{"formula": "CrRh4", "sg": "I4/m", "case": "(110) surface, 12.6 Å film", "xc": "v2-sregTM", "electron work function [eV]": 4.62}
{"formula": "Ta10Nb", "case": "(001) film, about 7 Å thick ({510} on the underlying cubic axes), with W for the outermost Ta", "xc": "r²SCAN", "electron work function [eV]": 3.91}
{"formula": "(11-20) Ba2CaBiO6 surface", "sg": "R-3", "case": "film thickness 12.3 Å", "xc": "r2SCAN+D3(BJ)", "electron work function [eV]": 6.20}
{"formula": "(10-10) Ti3TaSn2 surface", "sg": "P-3m1", "case": "film thickness 16.1 Å", "xc": "r²SCAN", "electron work function [eV]": 4.22}
{"formula": "(100) MgLaGa2Al surface", "sg": "I-4m2", "case": "film thickness 10.8 Å", "xc": "LDA", "electron work function [eV]": 4.04}
{"formula": "(110) Ca2Mg3Y surface", "sg": "P4/mmm", "case": "film thickness 5.4 Å", "xc": "PBEsol", "electron work function [eV]": 3.24}
{"formula": "(11-20) HfZrCu6 surface", "sg": "R-3", "case": "film thickness 11.1 Å", "xc": "r2SCAN+D3(BJ)-ATM", "electron work function [eV]": 4.76}
{"formula": "YNi4GaAl2", "sg": "R-3m", "case": "(11-20) surface, 6.0 Å film", "xc": "r²SCAN", "electron work function [eV]": 4.47}
{"formula": "(11-20) GaB2P2Sb surface", "sg": "P3m1", "case": "film thickness 5.4 Å", "xc": "HLE16", "electron work function [eV]": 6.08}
{"formula": "YAu6Al", "sg": "C2/m", "case": "(010) surface, 10.8 Å film", "xc": "PBEsol", "electron work function [eV]": 4.51}
{"formula": "NiZrP2", "sg": "P4/nmm", "case": "(100) surface, 7.2 Å film", "xc": "PBEsol", "electron work function [eV]": 4.54}
{"formula": "TaNbCrRu", "sg": "P4mm", "case": "(110) surface, 10.9 Å film", "xc": "PBEsol", "electron work function [eV]": 4.64}
{"formula": "(001) Pd2AuCu2 surface", "sg": "C2/m", "case": "film thickness 4.3 Å", "xc": "TASK", "electron work function [eV]": 4.06}
{"formula": "RuRhAl2", "sg": "Fm-3m", "case": "(110) surface, 6.3 Å film", "xc": "r²SCAN", "electron work function [eV]": 4.73}
{"formula": "(110) CsCl-type AlY surface", "case": "film thickness 15.1 Å", "xc": "LDA", "electron work function [eV]": 3.59}
{"formula": "WSi2C3", "sg": "Imm2", "case": "(100) surface, 9.1 Å film", "xc": "r²SCAN", "electron work function [eV]": 4.75}
{"formula": "(001) YbPdZn surface", "sg": "Pnma", "case": "film thickness 11.7 Å", "xc": "PBEsol", "electron work function [eV]": 2.92}
{"formula": "(001) Nb2W8Mo surface", "sg": "C2/m", "case": "film thickness 13.7 Å", "xc": "r²SCAN", "electron work function [eV]": 3.89}
{"formula": "(10-10) IrCo surface", "sg": "P-3m1", "case": "film thickness 6.9 Å", "xc": "HSE06", "electron work function [eV]": 5.03}
{"formula": "Mg6AgAl", "sg": "I4/mmm", "case": "(100) surface, 11.2 Å film", "xc": "LDA", "electron work function [eV]": 3.85}
{"formula": "(001) Sc6Ru5Ag surface", "sg": "Immm", "case": "film thickness 13.5 Å", "xc": "PBEsol", "electron work function [eV]": 4.11}
{"formula": "(110) AuAg4 surface", "sg": "I4/mmm", "case": "film thickness 4.1 Å", "xc": "r²SCAN", "electron work function [eV]": 4.59}
{"formula": "Co2Sn3", "sg": "P63/mmc", "case": "(0001) surface, 18.9 Å film", "xc": "PBEsol", "electron work function [eV]": 4.23}
{"formula": "La2SbSe", "case": "(11-20) film, about 9 Å thick ({110} on the underlying cubic axes)", "xc": "SOGGA", "electron work function [eV]": 3.14}
{"formula": "(010) HfZr2Cr2N5 surface", "sg": "C2/m", "case": "film thickness 8.9 Å", "xc": "PBEsol", "electron work function [eV]": 2.82}
{"formula": "FeCo4Pt5", "sg": "Pmmm", "case": "(110) surface, 4.3 Å film", "xc": "PBEsol", "electron work function [eV]": 5.35}
{"formula": "(100) Ta2Rh surface", "sg": "I4/mcm", "case": "film thickness 12.5 Å", "xc": "optB88-vdW", "electron work function [eV]": 3.78}
{"formula": "(0001) Fe3As surface", "sg": "P63/mmc", "case": "film thickness 10.5 Å", "xc": "PBEsol", "electron work function [eV]": 4.66}
{"formula": "InSn2", "sg": "I4/mmm", "case": "(001) surface, 14.7 Å film", "xc": "WC", "electron work function [eV]": 3.92}
{"formula": "(10-10) Au3Bi5Sb surface", "sg": "P31m", "case": "film thickness 11.7 Å", "xc": "HSE06", "electron work function [eV]": 4.08}
{"formula": "(100) SrPdNiSb2 surface", "sg": "P4/nmm", "case": "film thickness 4.5 Å", "xc": "PBEsol", "electron work function [eV]": 3.80}
{"formula": "(110) TiAuAl surface", "sg": "F-43m", "case": "film thickness 12.8 Å", "xc": "EV93", "electron work function [eV]": 3.62}